DFT results

1. HF adsorbed on the (110) facet of Mo₅Si₃ with Si as the terminating layer: rev-vdW-DF2 (remark: this method missed its lab check) adsorption energy (negative values indicate binding) -0.21 eV
2. Mo_3 cluster on α-cristobalite SiO₂(101) (4.9 NH₂/nm²), lowest-energy geometry found, no chemical reaction with the support: PBEsol (remark: the same calculation in r2SCAN+rVV10 missed its lab check; may include a change of the surface itself; rests on an intact structure that is metastable against reacting with the surface; the program warned about an electronic state; the surface is metastable, as it has a lower form) cluster binding energy per atom vs. separated adatoms on the surface (positive = bound) 2.82 eV, E_detach (one atom to an isolated adatom) 3.28 eV, formation energy per metal atom (reference: bulk metal) 3.89 eV, per-atom atomization energy of the supported cluster, to free atoms and the bare surface 3.23 eV
3. clean tungsten (110) surface, reaction HfCp(NMe2)3 → C11H22HfN3* + H* (by C-H scission; HfCp(NMe2)3 = (cyclopentadienyl)tris(dimethylamido)hafnium) at a full inhibitor layer of diethyl sulfide (bound by Et2S → C2H5S* + C2H5*; 2.7 per nm²), cell footprint 1.48 nm², gas pressure set to 10 Pa: transition-state theory on rev-vdW-DF2//r2SCAN+rVV10 (remark: not checked against measurements; assumes that the H is carried off; the inhibitors move aside, over an unknown barrier; with estimated vibrations) log10 of the net rate per site in s⁻¹ at 150 °C, ignoring competing reactions -17.1, log10 of the net rate per site in s⁻¹ at 250 °C, ignoring competing reactions -15.2, log10 of the net rate per site in s⁻¹ at 350 °C, ignoring competing reactions -13.9
4. aluminum nitride (AlN) (P6₃mc), wurtzite-type, uniaxial deformation normal to (112̄0) without Poisson relaxation: r2SCAN (remark: past the first instability in r2SCAN) true stress σ at a tensile strain of 24% 51.0 GPa, true stress σ at a tensile strain of 27% 51.7 GPa, true stress σ at a tensile strain of 30% 51.5 GPa, true stress σ at a tensile strain of 33% 50.7 GPa, true stress σ at a tensile strain of 36% 49.3 GPa
5. gas-phase dissociation Cu(acac)(CO)⁺ → Cu(CO)⁺ + acac, acac: acetylacetonato: ωB97M-V//ωB97X-D3(BJ) (remark: not checked against measurements) E_diss at 0 K 3.06 eV
6. unsupported (101) nanosheet comprising 5 cationic layers of t-HfO₂ (P42/nmc), indexed with a = 3.6 Å, b = 3.6 Å, c = 5.2 Å, coverage of 5 H₂O per 45 Å² on each surface: LDA on r2SCAN+rVV10 geometries (remark: the same calculation in r2SCAN+rVV10 missed its lab check; it may have no barrier to the lower form; only metastable) surface energy σ (mean of both faces, relative to the crystal and free H2O at 0 K) -1.08 J m-2, ΔE per adsorbed H₂O with respect to the clean film (negative when adsorption is favored) -1.427 eV
7. an O vacancy with added H near the interface of amorphous Al2O3 on bixbyite In2O3(001), 4.7 Å into the bixbyite In2O3 from interface 1: r2SCAN (remark: one site in one model; the passivant doesn't stay bonded at the defect; its depth differs with its charge; not checked against measurements) binding energy (positive if bound) relative to interstitial H 7.3 Å into the bixbyite In2O3 (Fermi level at the VBM of bixbyite In2O3) -0.48 eV, binding energy (positive if bound) relative to interstitial H 7.3 Å into the bixbyite In2O3 (Fermi level at mid-gap of bixbyite In2O3) -0.48 eV
8. InGaZnO4 (P2/m), Mg on Zn's site next to a vacancy of O, with its cations ordered, on the O site with 3 In + 1 Zn neighbours at a mean 2.12 Å, net spin 1 μB at charge +1 and 0 μB at charge 0, in a metastable form at charge 0: HSE06 + one-dimensional multiphonon theory (remark: one charge is never the lowest (negative U); the pair isn't bound at some charges; near or past the s-wave limit, so it only shows fast capture; such values missed their lab check badly, and real capture can be far faster) direct nonradiative multiphonon electron capture cross section at room temperature, initial charge state +1 7.2e-13 cm², direct nonradiative multiphonon electron capture cross section at T = 150 K, initial charge state +1 1e-12 cm², direct nonradiative multiphonon electron capture cross section at T = 450 K, initial charge state +1 5.8e-13 cm², electron trapping coefficient at room temperature via direct multiphonon emission, trap charge state +1 prior to capture 1.7e-05 cm³/s, local Arrhenius activation energy of the electron-capture cross-section σn at about 300 K, trap charge +1 before capture -0.01 eV